Simulation summary

Crystal & Case & Theory & Remark & Result \\
\hline
SiOCH, modeled as methylated amorphous SiO₂ with 2.8 Si-CH₃ and 1.4 OH per nm² & SiH3(NSi2H6) adsorbed, 1.45 nm² supercell & transition-state theory on HSE06-D3(BJ)//r2SCAN+rVV10 & not checked against measurements; one patch of a glass that a learned potential made; the slab may have a lower form & activation energy for molecular desorption from the Arrhenius equation at 250 °C 0.62 eV; decadic logarithm of the molecular desorption rate constant in s⁻¹ at 150 °C 9.3; decadic logarithm of the molecular desorption rate constant in s⁻¹ at 250 °C 10.7; decadic logarithm of the molecular desorption rate constant in s⁻¹ at 350 °C 11.7; decadic logarithm of the molecular desorption rate constant in s⁻¹ at 450 °C 12.3 \\
hydroxylated monoclinic ZrO2(-111), with 4.5 bridging OH per nm² & dimethylbis(methylcyclopentadienyl)hafnium adsorbed, 1.33 nm² cell & transition-state theory on ωB97M-V//r2SCAN+rVV10 & not checked against measurements & activation energy for molecular desorption from the Arrhenius equation at 250 °C 1.13 eV; decadic logarithm of the molecular desorption rate constant in s⁻¹ at 150 °C 4.4; decadic logarithm of the molecular desorption rate constant in s⁻¹ at 250 °C 7.0; decadic logarithm of the molecular desorption rate constant in s⁻¹ at 350 °C 8.7; decadic logarithm of the molecular desorption rate constant in s⁻¹ at 450 °C 10.0 \\
bare Ru(0001) & RuO4 adsorbed on a full inhibitor layer of pivalic acid (bound by tBuCOOH → C5H9O2* + ½ H2; 3.8 per nm²), 1.57 nm² cell & transition-state theory on r2SCAN+rVV10 & not checked against measurements; the inhibitors move aside, over an unknown barrier; with estimated vibrations & activation energy for molecular desorption from the Arrhenius equation at 250 °C 4.77 eV; log₁₀ of the Arrhenius prefactor for desorption of the intact molecule, in s⁻¹, at 250 °C 17.7; decadic logarithm of the molecular desorption rate constant in s⁻¹ at 150 °C -39.1; decadic logarithm of the molecular desorption rate constant in s⁻¹ at 250 °C -28.2; decadic logarithm of the molecular desorption rate constant in s⁻¹ at 350 °C -20.9 \\
amorphous HfO₂ with 6.7×10¹⁴ OH/cm² & Hf(NO3)4 adsorbed, 1.19 nm² supercell & transition-state theory on ωB97M-V//r2SCAN+rVV10 & not checked against measurements; a lower, reacted state exists; one patch of a glass that a learned potential made & activation energy for molecular desorption from the Arrhenius equation at 250 °C 2.46 eV; decadic logarithm of the molecular desorption rate constant in s⁻¹ at 150 °C -8.7; decadic logarithm of the molecular desorption rate constant in s⁻¹ at 250 °C -3.1; decadic logarithm of the molecular desorption rate constant in s⁻¹ at 350 °C 0.7; decadic logarithm of the molecular desorption rate constant in s⁻¹ at 450 °C 3.5 \\
amorphous Al₂O₃ with 7.2×10¹⁴ OH/cm² & MoCl5 adsorbed on a full inhibitor layer of acetylacetone (enol) (bound by Hacac + OH* → C5H7O2* + H2O; 3.6 per nm²), less one molecule per cell,, 1.11 nm² supercell & transition-state theory on optB88-vdW//r2SCAN+rVV10 & not checked against measurements; a better pose may have been missed; one patch of a glass that a learned potential made; the adsorbed precursor has a lower state, perhaps behind a barrier; the slab has a lower form; with estimated vibrations & activation energy for molecular desorption from the Arrhenius equation at 400 °C 0.77 eV; decadic logarithm of the molecular desorption rate constant in s⁻¹ at 250 °C 9.0; decadic logarithm of the molecular desorption rate constant in s⁻¹ at 400 °C 10.7; decadic logarithm of the molecular desorption rate constant in s⁻¹ at 550 °C 11.8 \\
bare (100) face of TiN & RuO4 adsorbed on a full inhibitor layer of benzotriazole (bound by benzotriazole → C6H4N3* + ½ H2; 5.0 per nm²), 1.78 nm² supercell & transition-state theory on r2SCAN+rVV10 & not checked against measurements; it binds more strongly between the inhibitors; the adsorbed precursor is ionized, so this holds only at about one per cell; with estimated vibrations & activation energy for molecular desorption from the Arrhenius equation at 250 °C 0.68 eV; log₁₀ of the Arrhenius prefactor for desorption of the intact molecule, in s⁻¹, at 250 °C 15.4; decadic logarithm of the molecular desorption rate constant in s⁻¹ at 150 °C 7.3; decadic logarithm of the molecular desorption rate constant in s⁻¹ at 250 °C 8.8; decadic logarithm of the molecular desorption rate constant in s⁻¹ at 350 °C 9.9 \\
amorphous WO3 with 4.1 OH per nm² (a model of tungsten's native oxide) & trimethoxy(propyl)silane adsorbed, 1.46 nm² cell & transition-state theory on HSE06-D3(BJ)//r2SCAN+rVV10 & not checked against measurements; one patch of a glass that a learned potential made & activation energy for molecular desorption from the Arrhenius equation at 250 °C 1.11 eV; decadic logarithm of the molecular desorption rate constant in s⁻¹ at 150 °C 6.6; decadic logarithm of the molecular desorption rate constant in s⁻¹ at 250 °C 9.2; decadic logarithm of the molecular desorption rate constant in s⁻¹ at 350 °C 10.9; decadic logarithm of the molecular desorption rate constant in s⁻¹ at 450 °C 12.1 \\
bare Cu(111) surface & isopropoxodimethylaluminium adsorbed, 0.88 nm² supercell & transition-state theory on r2SCAN+rVV10 & - & activation energy for molecular desorption from the Arrhenius equation at 250 °C 1.51 eV; log₁₀ of the Arrhenius prefactor for desorption of the intact molecule, in s⁻¹, at 250 °C 18.3; decadic logarithm of the molecular desorption rate constant in s⁻¹ at 150 °C 0.4; decadic logarithm of the molecular desorption rate constant in s⁻¹ at 250 °C 3.8; decadic logarithm of the molecular desorption rate constant in s⁻¹ at 350 °C 6.1; decadic logarithm of the molecular desorption rate constant in s⁻¹ at 450 °C 7.8 \\
a-Si₃N₄ slab terminated by NH₂ (4.3 nm⁻²) and NH (4.3 nm⁻²) & tetrakis(dimethylamido)hafnium adsorbed on a full inhibitor layer of pivalic acid (bound by tBuCOOH + NH2* → C5H9O2* + NH3; 3.4 per nm²), less one molecule per cell,, 1.16 nm² supercell & transition-state theory on optB88-vdW//r2SCAN+rVV10 & not checked against measurements; one patch of a glass that a learned potential made; the slab has a lower form; with estimated vibrations & activation energy for molecular desorption from the Arrhenius equation at 250 °C 0.96 eV; decadic logarithm of the molecular desorption rate constant in s⁻¹ at 150 °C 7.6; decadic logarithm of the molecular desorption rate constant in s⁻¹ at 250 °C 9.8; decadic logarithm of the molecular desorption rate constant in s⁻¹ at 350 °C 11.3 \\
bare Pt(111) & acetic acid adsorbed, 1.07 nm² cell & transition-state theory on optB88-vdW//r2SCAN+rVV10 & not checked against measurements; its electronic state is in doubt & activation energy for molecular desorption from the Arrhenius equation at 250 °C 0.62 eV; decadic logarithm of the molecular desorption rate constant in s⁻¹ at 150 °C 9.1; decadic logarithm of the molecular desorption rate constant in s⁻¹ at 250 °C 10.5; decadic logarithm of the molecular desorption rate constant in s⁻¹ at 350 °C 11.5; decadic logarithm of the molecular desorption rate constant in s⁻¹ at 450 °C 12.1 \\
bare Co(0001) & HfCl4 adsorbed on a full inhibitor layer of aniline (bound by aniline → C6H6N* + ½ H2; 2.0 per nm²), 1.47 nm² cell & transition-state theory on optB88-vdW//r2SCAN+rVV10 & not checked against measurements; the inhibitors move aside, over an unknown barrier; with estimated vibrations & activation energy for molecular desorption from the Arrhenius equation at 250 °C 1.88 eV; decadic logarithm of the molecular desorption rate constant in s⁻¹ at 150 °C -4.9; decadic logarithm of the molecular desorption rate constant in s⁻¹ at 250 °C -0.6; decadic logarithm of the molecular desorption rate constant in s⁻¹ at 350 °C 2.3 \\
bare W(110) surface & bis(cyclopentadienyl)dihydridomolybdenum adsorbed on a full inhibitor layer of bis(dimethylamino)dimethylsilane (bound by SiMe2(NMe2)2 → SiC4H12N* + C2H6N*; 1.3 per nm²), 1.48 nm² supercell & transition-state theory on optB88-vdW//r2SCAN+rVV10 & not checked against measurements; with estimated vibrations & activation energy for molecular desorption from the Arrhenius equation at 250 °C 0.70 eV; decadic logarithm of the molecular desorption rate constant in s⁻¹ at 150 °C 8.6; decadic logarithm of the molecular desorption rate constant in s⁻¹ at 250 °C 10.3; decadic logarithm of the molecular desorption rate constant in s⁻¹ at 350 °C 11.3 \\
bare Mo(110) surface & Mo(C6H6)2 adsorbed on a full inhibitor layer of acetylacetone (enol) (bound by Hacac → C5H7O2* + ½ H2; 3.3 per nm²), less one molecule per cell,, 1.54 nm² supercell & transition-state theory on optB88-vdW//r2SCAN+rVV10 & not checked against measurements; a structure isn't fully relaxed; with estimated vibrations & activation energy for molecular desorption from the Arrhenius equation at 250 °C 0.81 eV; decadic logarithm of the molecular desorption rate constant in s⁻¹ at 150 °C 6.7; decadic logarithm of the molecular desorption rate constant in s⁻¹ at 250 °C 8.6; decadic logarithm of the molecular desorption rate constant in s⁻¹ at 350 °C 9.9 \\
amorphous Si2N2O with 1.7 NH2, 3.4 OH and 3.4 NH per nm² & methylsilane adsorbed, 1.18 nm² cell & transition-state theory on r2SCAN+rVV10 & not checked against measurements; one patch of a glass that a learned potential made; the slab has a lower form & activation energy for molecular desorption from the Arrhenius equation at 250 °C 0.28 eV; log₁₀ of the Arrhenius prefactor for desorption of the intact molecule, in s⁻¹, at 250 °C 15.1; decadic logarithm of the molecular desorption rate constant in s⁻¹ at 150 °C 11.7; decadic logarithm of the molecular desorption rate constant in s⁻¹ at 250 °C 12.3; decadic logarithm of the molecular desorption rate constant in s⁻¹ at 350 °C 12.8; decadic logarithm of the molecular desorption rate constant in s⁻¹ at 450 °C 13.0 \\
Cu2O(100) with 5.6 bridging OH per nm² (a model of copper's native oxide) & dichlorobis(cyclopentadienyl)hafnium adsorbed, 1.43 nm² cell & transition-state theory on r2SCAN+rVV10 & not checked against measurements & activation energy for molecular desorption from the Arrhenius equation at 250 °C 1.17 eV; log₁₀ of the Arrhenius prefactor for desorption of the intact molecule, in s⁻¹, at 250 °C 18.5; decadic logarithm of the molecular desorption rate constant in s⁻¹ at 150 °C 4.5; decadic logarithm of the molecular desorption rate constant in s⁻¹ at 250 °C 7.2; decadic logarithm of the molecular desorption rate constant in s⁻¹ at 350 °C 9.0; decadic logarithm of the molecular desorption rate constant in s⁻¹ at 450 °C 10.3 \\
amorphous Ta2O5 with 4.7 OH per nm² & tetrakis(dimethylamido)molybdenum adsorbed, 1.27 nm² cell & transition-state theory on optB88-vdW//r2SCAN+rVV10 & not checked against measurements; one patch of a glass that a learned potential made; the slab has a lower form & activation energy for molecular desorption from the Arrhenius equation at 250 °C 1.56 eV; decadic logarithm of the molecular desorption rate constant in s⁻¹ at 150 °C 6.0; decadic logarithm of the molecular desorption rate constant in s⁻¹ at 250 °C 9.5; decadic logarithm of the molecular desorption rate constant in s⁻¹ at 350 °C 11.9 \\